Simulation summary

Task: estimate the HSE06 result for the v_Ga-B_Ga associate in wurtzite gallium nitride (charge -1, spin 1, about C1 symmetry, nucleus: Ga with 4 N at 1.93 to 1.99 Å, 1.99 Å from the atom with the most spin).
Answer: ⁶⁹Ga quadrupolar coupling constant C_Q 18.0 MHz, EFG asymmetry parameter η 0.08, site spin magnetisation (Voronoi-cell integration) -0.007 electrons, N_s↑ − N_s↓ in the atom's PAW sphere -0.006 electrons, p-orbital spin population in the atom's PAW sphere -0.012 electrons and atomic d spin population ρ_d (PAW sphere) 0.007 electrons

Task: estimate the DD-PBE0 on HSE06 geometries result for the v_O-C_O associate in β-gallium oxide (charge +1, spin 1/2, on the O site with 3 Ga at a mean 1.91 Å and the O site with 4 Ga at a mean 2.01 Å, about Cs symmetry, nucleus: Ga with 4 O at 1.84 to 1.88 Å, 3.17 Å from the atom with the most spin) (remark: this charge is never the stable one).
Answer: ⁶⁹Ga quadrupolar coupling constant C_Q 20.1 MHz and site spin magnetisation (Voronoi-cell integration) 0.003 electrons